Computed values

MoNb<sub>7</sub> (space group P4/mmm), +0.75% (110) biaxial strain / r2SCAN / DOS within ~0.2 eV of E<sub>F</sub>: 1.270 states/eV per atom / total energy per atom referenced to zero strain: 1.213 meV/atom / average in-plane stress (tensile positive): 1.107 GPa
CrTi<sub>4</sub>N<sub>4</sub> (space group I4/m), biaxially strained by +3.6% in the (001) plane, cell otherwise fixed / r2SCAN / DOS within ~0.2 eV of E<sub>F</sub>: 0.491 states/eV per atom / electron spin polarization in an energy window around E<sub>F</sub>: 8.59 % / largest local magnetic moment (spin contribution): 2.666 μ_B / total energy per atom referenced to zero strain: 30.53 meV/atom / average in-plane stress (tensile positive): 11.68 GPa